DFT results

## anatase TiO2, F_i, Δμi = 0 for all elements, relative to the elemental phases
r²SCAN with HSE06 band edges results
remark: a lower state may be missing; the guest may have taken a host atom's site; not checked against measurements
formation energy with Fermi level in mid gap: -0.74 eV
most stable charge with Fermi level in mid gap: 1 e

## clean (0001) facet of Ru, (cyclopentadienyl)tris(dimethylamido)hafnium adsorbed on a full inhibitor layer of HCOOH (bound by HCOOH → CHO2* + ½ H2; 7.6 per nm²), surface cell area 1.57 nm², p = 10 Pa
transition-state theory on r²SCAN+rVV10 results
remark: not checked against measurements; with estimated vibrations
log10 of the equilibrium fractional coverage by the intact molecule, ignoring reactions (250 °C): -5.3

## decomposition of surface-bound O3 to surface-bound O2 and O on Rh(111) already carrying 9.9 O adatoms per nm², lateral cell area: 1.01 nm²
harmonic transition-state theory on optB88-vdW//rev-vdW-DF2 results
remark: the same calculation in rev-vdW-DF2 missed its lab check on clean surfaces' barriers; the layer rearranges into a higher form than its reference, and a lower one may exist; the saddle has no imaginary mode on a rigid slab; the search may have missed a lower arrangement of the layer
log10 of the backward rate constant in s⁻¹ (300 °C, per site at unit coverages): 0.8

## amorphous InZnO_x (In/Zn = 1/3), O atom (bonded to 2 In and 2 Zn; 3.77 Å from the defect) at interstitial H (charge +1; as a hydroxyl; nearest metals Zn at 2.4 Å, Zn at 2.4 Å, Zn at 2.4 Å, In at 2.5 Å and In at 2.7 Å)
LAK on r²SCAN geometries results
remark: such values missed their lab check; a learned potential made the glass
quadrupole coupling C_Q of ¹⁷O: -2.19 MHz

## CH adsorbed on Mo(110), lateral cell area: 1.12 nm²
optB88-vdW//rev-vdW-DF2 results
remark: at best metastable in rev-vdW-DF2; lies above a mixture of thinner and denser layers in rev-vdW-DF2
mean formation energy per adsorbate (12.5 per nm², against CH4(g) and H2(g)): 1.00 eV

## amorphous InGaZnO4, O atom (bonded to 1 In, 1 Ga and 2 Zn; 3.97 Å from the defect) at an O vacancy (charge +2; the missing O was bonded to 2 Ga and 1 Zn; nearest metals Ga at 2.1 Å, Zn at 2.2 Å, Ga at 2.6 Å, Zn at 3.0 Å and In at 3.2 Å)
HSE06 on r²SCAN geometries results
remark: such values missed their lab check; a learned potential made the glass
quadrupole coupling C_Q of ¹⁷O: -3.18 MHz

## B(OH)2-NHSiH3 (SiBN cluster model) + H2O at TS1 of aqueous B-N bond cleavage, 3 further explicit waters, in pure water, associative path; at this point: B-O forms
B3LYP-D4/C-PCM results
B-N distance (bond to the leaving group): 1.481 Å
magnitude of the imaginary frequency: 208 cm-1
B-O distance (forming bond): 1.939 Å
angle between the forming bond and the bond to the leaving group: 102 degrees

## aqueous cleavage of the Si-H bond of Si(SiH3)(PH2)(OH)-H (a cluster model of silicon with phosphorus) by HF, 3 extra explicit H2O, [etchant] = 1 M, associative pathway
LC-ωPBE-D3(BJ)/SMD//B3LYP-D4 results
remark: this method missed its lab check; in ωB97M-V/SMD it lies below a neighboring minimum, so is no barrier from that side
Gibbs energy of the first transition state relative to the separated reactants (Si-F forms and 2 H transfers, 25 °C): 55.5 kJ/mol

## XeF2 adsorbed on bare rutile SnO2(110), coverage 0.78 per nm², intact
rev-vdW-DF2//r²SCAN+rVV10 results
remark: not checked against measurements; depends on the slab's thickness; at best metastable, as a reacted form is lower in r2SCAN+rVV10
adsorption energy (negative if bound): -0.98 eV

## amorphous InGaO_x (In/Ga = 1/2), Ga atom (bonded to 5 O at 1.90 to 2.00 Å), defect-free, melt-quenched sample 2
LAK on r²SCAN geometries results
remark: such values missed their lab check; a learned potential made the glass; the sign means little, as η is near 1
quadrupole coupling C_Q of ⁷¹Ga: -16.3 MHz

## CH2OH dissociation into CH2 and OH on the Si-terminated (011) surface of IrSi (lattice axes b < a < c)
optB88-vdW//rev-vdW-DF2 results
remark: not checked against measurements
reaction energy (each species adsorbed separately): -1.32 eV

## the aqueous cleavage of the Si-O bond of Si(OSiH3)2(CH3)-OSiH3 (a cluster model of a low-k organosilicate) by H3PO4, 3 further explicit waters, etchant at 1 mol/L, associative path
ωB97M-V/SMD//B3LYP-D4 results
remark: this method missed its lab check
Gibbs energy of the reactant complex relative to the separated reactants (25 °C): 28.7 kJ/mol
Gibbs energy of the intermediate relative to the separated reactants (adduct, 25 °C): 87.7 kJ/mol
Gibbs energy of the second transition state relative to the separated reactants (Si-O breaks and H transfer, 25 °C): 88.0 kJ/mol
Gibbs energy of the product complex relative to the separated reactants (25 °C): 23.4 kJ/mol